{"formula": "a free-standing (001) film of 6 cation layers cut from monoclinic (P21/c) HfO2", "case": "with 1 × (O replaced by 2 Cl) on each face per 26 Å² cell", "xc": "r2SCAN+rVV10", "remark": "not checked against measurements", "mean bond length of surface oxygen with 4 cation neighbours [angstrom]": 2.17, "Bader partial charge averaged over surface oxygen atoms bridging 4 cations [e]": -1.34}
{"formula": "a free-standing (101) film of 5 cation layers cut from tetragonal (P42/nmc) Hf0.5Zr0.5O2", "case": "indexed on a 3.6 × 3.6 × 5.2 Å cell, Hf and Zr in alternate planes, with 3 HCl taken up on each face per 45 Å² cell", "xc": "r2SCAN+rVV10", "remark": "not checked against measurements; it may have no barrier to the lower form; sensitive to the arrangement of H; only metastable", "mean bond length of oxygen with 4 cation neighbours on the face of lower vacuum level E_vac [angstrom]": 2.19, "mean Bader partial charge of O with cation coordination number 4 at the lower-vacuum-level termination [e]": -1.32, "average bond length d of OH with 3 cation neighbors on the lower-vacuum-level side [angstrom]": 2.27, "avg. Bader charge of 3-fold cation-coordinated OH on the slab face with lower E_vac [e]": -0.70, "average bond length of 1-fold cation-coordinated H2O at the termination with the lower vacuum level [angstrom]": 2.24, "avg. Bader charge of 1-fold cation-coordinated H2O on the slab face with lower E_vac [e]": 0.01}
{"formula": "free-standing (001) slab of polar orthorhombic (Pca21) ZrO2 with 8 cation layers", "case": "polar c axis, F⁻ adsorption on the positive face and F-for-O substitution on the negative face, 1 of each per 27 Å² surface cell", "xc": "r2SCAN+rVV10", "remark": "not checked against measurements", "average bond length of 4-fold coordinated O at the positive polar surface [angstrom]": 2.20, "mean Bader charge of 4-coordinate oxygen at the positively polarised face [e]": -1.36}
{"formula": "a free-standing (001) film of 6 cation layers cut from θ (C2/m) Al2O3", "case": "indexed on a 11.8 × 2.9 × 5.6 Å cell, 2×1 cell, with 3 HF taken up on each face per 34 Å² cell", "xc": "r2SCAN+rVV10", "remark": "not checked against measurements", "mean bond length of surface oxygen with 4 cation neighbours [angstrom]": 1.93, "Bader partial charge averaged over surface oxygen atoms bridging 4 cations [e]": -1.68, "mean metal–ligand bond length of surface OH species attached to 2 metal centres [angstrom]": 1.82, "average Bader charge of surface OH bonded to 2 cations [e]": -0.86, "average Bader charge q of non-cation-bound H2O at the surface [e]": 0.06}
{"formula": "free-standing (01-11) film of 6 cation layers cut from hexagonal (P-3m1) La2O3", "case": "Miller indices referred to a 3.9 × 3.9 × 6.1 Å cell, 2×1 surface cell, 5 H2O adsorbed per 55 Å² cell on each surface", "xc": "r2SCAN+rVV10", "remark": "not checked against measurements", "mean bond length of surface oxygen with 4 cation neighbours [angstrom]": 2.40, "Bader partial charge averaged over surface oxygen atoms bridging 4 cations [e]": -1.36, "mean bond length of surface oxygen with 5 cation neighbours [angstrom]": 2.60, "Bader partial charge averaged over surface oxygen atoms bridging 5 cations [e]": -1.38, "avg. M–OH bond length (surface OH, bound to 1 cation) [angstrom]": 2.60, "mean net Bader charge of OH attached to 1 cation at the surface [e]": -0.74}
{"formula": "a free-standing (11-20) film of 6 cation layers cut from α (corundum, R-3c) Ga2O3", "case": "indexed on a 5.0 × 5.0 × 13.4 Å cell, with 2 HF taken up on each face per 39 Å² cell", "xc": "r2SCAN+rVV10", "remark": "not checked against measurements", "mean bond length of surface oxygen with 4 cation neighbours [angstrom]": 2.02, "Bader partial charge averaged over surface oxygen atoms bridging 4 cations [e]": -1.31, "mean metal–ligand bond length of surface OH species attached to 2 metal centres [angstrom]": 1.90, "average Bader charge of surface OH bonded to 2 cations [e]": -0.61, "mean metal–ligand bond length of surface OH species attached to 3 metal centres [angstrom]": 2.07, "average Bader charge of surface OH bonded to 3 cations [e]": -0.63}
{"formula": "freestanding (110)-oriented film of rocksalt MgO (Fm-3m, 5 cation layers thick)", "case": "bare surfaces", "xc": "r2SCAN+rVV10", "remark": "not checked against measurements", "mean bond length of surface oxygen with 4 cation neighbours [angstrom]": 2.06, "Bader partial charge averaged over surface oxygen atoms bridging 4 cations [e]": -1.64}
{"formula": "freestanding (110)-oriented film of rocksalt ZnO (Fm-3m, 12 cation layers thick)", "case": "bare surfaces", "xc": "r2SCAN+rVV10", "remark": "not checked against measurements", "mean bond length of surface oxygen with 4 cation neighbours [angstrom]": 2.08, "Bader partial charge averaged over surface oxygen atoms bridging 4 cations [e]": -1.23}